{"formula": "V2Ta2GeSi", "sg": "P4mm", "xc": "optPBE-vdW", "energy of formation [eV per atom]": -0.4}
{"formula": "BiCsTe2", "sg": "R-3m", "xc": "DFT-r2SCAN", "energy of formation [eV per atom]": -0.7}
{"formula": "RbLaIn2I6", "sg": "R3", "xc": "DFT-PBEsol", "energy of formation [eV per atom]": -1.2}
{"formula": "RhPt2", "sg": "P-3m1", "xc": "LAK", "energy of formation [eV per atom]": 0.0}
{"formula": "SnAgCuY2", "sg": "Amm2", "xc": "DFT (LDA)", "energy of formation [eV per atom]": -0.5}
{"formula": "PdBaGe3", "sg": "I4mm", "xc": "DFT-HSE06", "remark": "doubtful: it includes the strain energy of another functional's geometry", "energy of formation [eV per atom]": -0.6}
{"formula": "Co2Ca2Ge2C", "sg": "C2/m", "xc": "PET-OMat-S (machine-learned potential)", "energy of formation [eV per atom]": -0.4}
{"formula": "AgLiSe", "sg": "F-43m", "xc": "DFT-PBEsol", "energy of formation [eV per atom]": -0.6}